Computed values

At the r²SCAN+U and HSE06 level, Mn$_2$ZrWO$_8$ (Cmmm) shows a strongest IR peak position of 315 cm⁻¹, a maximum IR mode intensity of 3811 km/mol, a total infrared absorption intensity of 16025 km/mol and a largest ω$_{LO}$ among the polar modes of 796 cm⁻¹.
At the r2SCAN level, Ba2BiTaO6 (R-3) shows a strongest IR peak position of 93 cm⁻¹, a maximum IR mode intensity of 4399 km/mol, a total infrared absorption intensity of 16138 km/mol and a largest ω$_{LO}$ among the polar modes of 641 cm⁻¹.
At the r²SCAN+U and HSE06 level, Sr$_2$Cr$_3$O$_8$ (P$\bar{1}$) shows a strongest IR peak position of 372 cm⁻¹, a maximum IR mode intensity of 1612 km/mol, a total infrared absorption intensity of 12119 km/mol and a largest ω$_{LO}$ among the polar modes of 767 cm⁻¹.
According to r2SCAN, SmBi$_2$O$_4$Cl (P4/mmm) has a strongest IR peak position of 275 cm⁻¹, a maximum IR mode intensity of 4471 km/mol, a total infrared absorption intensity of 7009 km/mol and a largest ω$_{LO}$ among the polar modes of 534 cm⁻¹.
At the r²SCAN+rVV10 and r²SCAN level, Sr$_6$N$_2$Te$_3$ (I4/mmm) shows a strongest IR peak position of 269 cm⁻¹, a maximum IR mode intensity of 4786 km/mol, a total infrared absorption intensity of 7138 km/mol and a largest ω$_{LO}$ among the polar modes of 473 cm⁻¹.
According to r²SCAN+U and HSE06, Li$_8$CoO$_6$ (P6$_3$cm) has a strongest IR peak position of 509 cm⁻¹, a maximum IR mode intensity of 1145 km/mol, a total infrared absorption intensity of 7161 km/mol and a largest ω$_{LO}$ among the polar modes of 762 cm⁻¹.
At the r²SCAN and HSE06 level, Sr$_2$CuGe$_2$O$_7$ (P$\bar{4}$2$_1$m) shows a strongest IR peak position of 706 cm⁻¹, a maximum IR mode intensity of 1840 km/mol, a total infrared absorption intensity of 6888 km/mol and a largest ω$_{LO}$ among the polar modes of 849 cm⁻¹.
At the r2SCAN level, Li$_2$CdSiO$_4$ (Pmn2$_1$) shows a strongest IR peak position of 881 cm⁻¹, a maximum IR mode intensity of 916 km/mol, a total infrared absorption intensity of 4426 km/mol and a largest ω$_{LO}$ among the polar modes of 988 cm⁻¹.